First-principles data

LiBr (lithium bromide), film, in (001) orientation,, film thickness ~14 Å by HSE06@PBE -> theoretical direct gap E_g,dir 6.099 eV
Bi2S3 in R-3m, sheet, 3 layers by DFT (LDA) -> theoretical direct gap E_g,dir 0.633 eV; vs measured: Bi2S3 (Pnma): smallest direct gap = 1.7 eV (electrodeposited film)
wurtzite magnesium telluride, In_{Mg}, on 1 of 18 sublattice sites by DFT-HSE06 (remark: doubtful) -> total spin magnetic moment of the cell 1 μB
InBiF₄ in P2₁ by DFT-PBEsol -> direction-averaged hole mass m_h (harmonic mean) 1.891 m0